First-principles data

| Crystal | Space group | System | experimental value | Method | Static dielectric constant |
|---|---|---|---|---|---|
| α-trisilicon tetranitride | - | -1.5% equibiaxial strain in (10-10), other strain components zero | unstrained Si3N4 (α, P31c): static permittivity 7.68 (CVD, at 35 GHz, density 3.15 g/cm3) | DFT-PBEsol | 8.2 |
| lanthanum copper oxyselenide (LaCuOSe) | #129 | +2% strain applied along the [100] axis | - | DFT-PBEsol | 21.2 |